Computed values

Cu2ZnSnO4 (copper zinc tin oxide) [Pmm2, #25] by r²SCAN => D(E) averaged from about 0.4 eV below to about 0.4 eV above E_F 0.146 states/eV per atom, DOS spin polarization near E_F -0.55 %, largest local magnetic moment (spin contribution) 0.628 μ_B
YbNi2Si2 (ytterbium nickel silicide) [I4/mmm, #139], Ag_Ni, 1-in-10 replacement by r2SCAN+SOC => D(E) averaged from about 0.4 eV below to about 0.4 eV above E_F 2.277 states/eV per atom
Nb-Co-Al compound NbCoAl [I4mm, #107], Ta_Nb, 1-in-9 replacement by r²SCAN => D(E) averaged from about 0.4 eV below to about 0.4 eV above E_F 0.635 states/eV per atom, DOS spin polarization near E_F -17.22 %, net spin magnetisation per cell 11.4 μ_B, largest local magnetic moment (spin contribution) 1.247 μ_B
V5B2P [I4/mcm, #140], neutral Va_P, 32-atom simulation cell by r²SCAN => D(E) averaged from about 0.4 eV below to about 0.4 eV above E_F 0.494 states/eV per atom
Pd6Ge2As [P31m, #157], Al_Ge, 1-in-12 replacement by r2SCAN+rVV10 (remark: doubtful) => D(E) averaged from about 0.4 eV below to about 0.4 eV above E_F 0.238 states/eV per atom
Hf6BGe2 [P31m, #157], W_Hf (14-fold site), 1-in-18 replacement by HSE06 => D(E) averaged from about 0.4 eV below to about 0.4 eV above E_F 0.308 states/eV per atom
Mg3Au2In [Pmc21] by HISS => D(E) averaged from about 0.4 eV below to about 0.4 eV above E_F 0.232 states/eV per atom
Hf4C2AsTe [P-6m2, #187] by LDA => D(E) averaged from about 0.4 eV below to about 0.4 eV above E_F 0.339 states/eV per atom
1T-TiSe2, Nb_Ti, 1-in-9 replacement by HSE06+D3(BJ) => D(E) averaged from about 0.4 eV below to about 0.4 eV above E_F 0.232 states/eV per atom
Ni3SiGe3 [Cm, #8] by PBEsol => D(E) averaged from about 0.4 eV below to about 0.4 eV above E_F 0.354 states/eV per atom, formation energy referenced to the R-3m phases of Ni3Si4 and Ni3Ge4 -0.968 meV per atom
WSi4C5 [R3m, #160], vanadium replacing tungsten, 1-in-4 replacement by HSEsol => D(E) averaged from about 0.4 eV below to about 0.4 eV above E_F 0.147 states/eV per atom
Hf4Ti2CN5 [P3m1, #156], neutral N_C, 48-atom simulation cell by HSE06 => D(E) averaged from about 0.4 eV below to about 0.4 eV above E_F 0.252 states/eV per atom